{"formula": "electron-attachment-induced dissociation of gaseous ZrCl into Cl⁻ and a neutral zirconium atom", "xc": "ωB97M-V//ωB97X-D3(BJ)", "remark": "not checked against measurements; a ground state's spin is unsure; an atom's spin-orbit lowering may be too small", "thermochemical threshold energy at 0 K [eV]": 1.05}
{"formula": "the gas-phase dissociative electron attachment e⁻ + 2-C4F6 → CF3CC⁻ + CF3", "case": "parent molecule: hexafluoro-2-butyne", "xc": "ωB97M-V//ωB97X-D3(BJ)", "remark": "not checked against measurements", "thermochemical threshold energy at 0 K [eV]": 1.32}
{"formula": "gas-phase dissociative ionization e⁻ + CF2=C=CF2 → C3F3⁺ + F + 2 e⁻", "case": "parent molecule: tetrafluoroallene", "xc": "r²SCAN-D4//ωB97X-D3(BJ)", "thermochemical threshold energy at 0 K [eV]": 13.13}
{"formula": "gas-phase electron-impact dissociative ionization e + WO(OH) → W(OH)⁺ + O + 2e", "xc": "CCSD(T)//ωB97X-D3(BJ)", "remark": "not checked against measurements", "thermochemical threshold energy at 0 K [eV]": 15.09}
{"formula": "gas-phase dissociative ionization e⁻ + Ni(EtCp)2 → Ni(EtCp) + EtCp⁺ + 2 e⁻", "xc": "ωB97M-V//ωB97X-D3(BJ)", "remark": "not checked against measurements; a ground state's spin is unsure", "thermochemical threshold energy at 0 K [eV]": 11.38}
{"formula": "gas-phase dissociative electron attachment e⁻ + 1-C6H12 → CH3CH2CHCH2CHCH2⁻ + H", "case": "parent molecule: 1-hexene", "xc": "r²SCAN-D4//ωB97X-D3(BJ)", "remark": "not checked against measurements", "thermochemical threshold energy at 0 K [eV]": 3.92}
{"formula": "gas-phase ion-pair formation e⁻ + SiCl2(OSiMe3) → SiCl(OSiMe3)⁺ + Cl⁻ + e⁻", "xc": "r²SCAN-D4//ωB97X-D3(BJ)", "remark": "not checked against measurements", "thermochemical threshold energy at 0 K [eV]": 7.93}
{"formula": "dissociative (e,2e) ionization of gas-phase CHF₂CF₂CH₂F to CHF₂⁺ and neutral CH₂FCF₂", "case": "parent molecule: 1,1,2,2,3-pentafluoropropane", "xc": "B2GP-PLYP-D3(BJ)//ωB97X-D3(BJ)", "remark": "this method's mean absolute error is over its lab check's limit", "thermochemical threshold energy at 0 K [eV]": 12.54}
{"formula": "gas-phase dissociative ionization e⁻ + CuH(dmap) → CuH + dmap⁺ (rearranged) + 2 e⁻", "case": "dmap: 1-dimethylamino-2-propoxo", "xc": "B2GP-PLYP-D3(BJ)//ωB97X-D3(BJ)", "remark": "not checked against measurements", "thermochemical threshold energy at 0 K [eV]": 6.97}
{"formula": "gas-phase electron-impact dissociative ionization e + ZrO(OH)₂ → Zr(OH)₂⁺ + O + 2e", "xc": "ωB97M-V//ωB97X-D3(BJ)", "remark": "not checked against measurements", "thermochemical threshold energy at 0 K [eV]": 13.56}
{"formula": "gas-phase EI fragmentation pathway Ru(CO)₃(PF₃) + e⁻ → [Ru(CO)₂(PF₃)]⁺ + CO + 2e⁻", "xc": "ωB97M-V//ωB97X-D3(BJ)", "remark": "not checked against measurements; far from the other functionals", "thermochemical threshold energy at 0 K [eV]": 8.80}
{"formula": "gas-phase dissociative electron attachment e⁻ + MoCl2(OMe) → MoCl2⁻ + OCH3", "xc": "PBE0-D3(BJ)//ωB97X-D3(BJ)", "remark": "not checked against measurements", "thermochemical threshold energy at 0 K [eV]": 1.34}
{"formula": "appearance of H⁺ from gaseous As(O)H under electron impact (co-products: AsO + 2 e⁻)", "xc": "PBE0-D3(BJ)//ωB97X-D3(BJ)", "remark": "not checked against measurements", "thermochemical threshold energy at 0 K [eV]": 16.05}
{"formula": "electron-induced dipolar dissociation of gaseous CHFI into H⁻ and CFI⁺", "xc": "ωB97M-V//ωB97X-D3(BJ)", "remark": "not checked against measurements", "thermochemical threshold energy at 0 K [eV]": 11.89}
{"formula": "gas-phase dissociative electron attachment e⁻ + Ir(OMe)2 → Ir(OMe) + OCH3⁻", "xc": "B2GP-PLYP-D3(BJ)//ωB97X-D3(BJ)", "remark": "not checked against measurements; a ground state's spin is unsure", "thermochemical threshold energy at 0 K [eV]": 2.22}
{"formula": "the gas-phase ion-pair formation e⁻ + PPhCl2 → PPhCl⁺ + Cl⁻ + e⁻", "xc": "B2GP-PLYP-D3(BJ)//ωB97X-D3(BJ)", "remark": "not checked against measurements", "thermochemical threshold energy at 0 K [eV]": 7.12}
{"formula": "gas-phase negative ion formation via e⁻ + HfHCl₃ → HfHCl₂⁻ + Cl", "xc": "r²SCAN-D4//ωB97X-D3(BJ)", "remark": "not checked against measurements", "thermochemical threshold energy at 0 K [eV]": 4.38}
{"formula": "gas-phase DEA reaction GeH₂ + e⁻ → GeH + H⁻", "xc": "B2GP-PLYP-D3(BJ)//ωB97X-D3(BJ)", "remark": "not checked against measurements", "thermochemical threshold energy at 0 K [eV]": 2.33}
{"formula": "gas-phase dissociative ionization e⁻ + WOCl4(NHMe2) → WOCl3(NHMe2) + Cl⁺ + 2 e⁻", "xc": "B2GP-PLYP-D3(BJ)//ωB97X-D3(BJ)", "remark": "not checked against measurements", "thermochemical threshold energy at 0 K [eV]": 15.36}
{"formula": "gas-phase dissociative electron attachment e⁻ + TiCl2(OEt) → TiCl(OEt)⁻ + Cl", "xc": "CCSD(T)//ωB97X-D3(BJ)", "remark": "not checked against measurements", "thermochemical threshold energy at 0 K [eV]": 3.89}
{"formula": "gas-phase DEA reaction WH₂F₂ + e⁻ → WHF₂ + H⁻", "xc": "ωB97M-V//ωB97X-D3(BJ)", "remark": "not checked against measurements; a ground state's spin is unsure", "thermochemical threshold energy at 0 K [eV]": 2.25}
{"formula": "the gas-phase dissociative electron attachment e⁻ + Pd(allyl)H → Pd(allyl)⁻ (rearranged) + H", "xc": "PBE0-D3(BJ)//ωB97X-D3(BJ)", "remark": "not checked against measurements", "thermochemical threshold energy at 0 K [eV]": 1.75}
{"formula": "gas-phase dissociative ionization e⁻ + Mo(PhEt)(CO) → Mo(CO)⁺ + PhEt + 2 e⁻", "case": "PhEt: ethylbenzene", "xc": "PBE0-D3(BJ)//ωB97X-D3(BJ)", "remark": "not checked against measurements", "thermochemical threshold energy at 0 K [eV]": 9.11}
{"formula": "gas-phase dissociative electron attachment e⁻ + RuCp(SiH3)(CO)2 → RuCp(CO)2⁻ + SiH3", "xc": "r²SCAN-D4//ωB97X-D3(BJ)", "remark": "not checked against measurements", "thermochemical threshold energy at 0 K [eV]": 1.10}